Computed values

film of ceria(111) on zinc oxide (0001)A
functional: r²SCAN+rVV10
work per unit area to separate the interface into two free surfaces: 1.40 J m⁻²
shortest film–substrate distance: 1.98 Å
interface dipole: -0.385 eV